Formula & Case & Functional & Remark & Result \\
\hline
amorphous SiO$_{2}$ with 4.1 OH per 100 Å² of surface & reaction O-H* + Ru(EtCp)2 → O-Ru(EtCp)* + EtCpH (Ru(EtCp)2 = bis(ethylcyclopentadienyl)ruthenium) at a full inhibitor layer of butyltrihydroxysilane (bound by Si(nBu)(OH)3 + H* → SiC4H11O2* + H2O; 2.8 per nm²), less one molecule per cell,, 1.45 nm² cell, gas at 10 Pa & transition-state theory on rev-vdW-DF2//r2SCAN+rVV10 & not checked against measurements; an unconfirmed saddle; one patch of a glass that a learned potential made; the slab has a lower form; with estimated vibrations & E$_{a}$(from adsorbed state, 250 °C) in the Arrhenius rate law 2.12 eV; log10 of the rate constant from the adsorbed state in s⁻¹ at 250 °C -9.3; log10 k$_{r}$ (reverse reaction, k$_{r}$ in s⁻¹) at 250 °C 5.2; log10 of the reactive uptake coefficient at 250 °C -19.3 \\
NH$_{2}$/NH-terminated amorphous Si$_{3}$N$_{4}$ (4.3 NH$_{2}$/nm², 4.3 NH/nm²) & reaction N-H* + HfCp2Me2 → N-Hf(C5H5)2Me* + CH4 (HfCp2Me2 = bis(cyclopentadienyl)dimethylhafnium) at a full inhibitor layer of acetylacetone (enol) (bound by Hacac + NH2* → C5H7O2* + NH3; 3.4 per nm²), less one molecule per cell,, 1.16 nm² cell, gas at 10 Pa & transition-state theory on ωB97M-V//r2SCAN+rVV10 & not checked against measurements; its edge-sharing tetrahedra may be unusually reactive; one patch of a glass that a learned potential made; the slab has a lower form; with estimated vibrations & E$_{a}$(from adsorbed state, 250 °C) in the Arrhenius rate law 2.64 eV; log10 of the rate constant from the adsorbed state in s⁻¹ at 250 °C -14.5; log10 k$_{r}$ (reverse reaction, k$_{r}$ in s⁻¹) at 250 °C -5.0; log10 of the reactive uptake coefficient at 250 °C -24.3 \\
bare Ru(0001) slab & reaction C4H10O3P* + H2O → BuPO3H2 + OH* at a full inhibitor layer of butylphosphonic acid (bound by BuPO3H2 → PC4H10O3* + ½ H2; 5.7 per nm²), 1.57 nm² cell, gas at 10 Pa & transition-state theory on rev-vdW-DF2//r2SCAN+rVV10 & r2SCAN+rVV10 missed its lab check on layers' densities and losses; a higher saddle may lie on the way; a lower path may exist; includes a rearrangement of the surface & E$_{a}$(from adsorbed state, 250 °C) in the Arrhenius rate law 1.76 eV; log10 of the rate constant from the adsorbed state in s⁻¹ at 250 °C -3.6 \\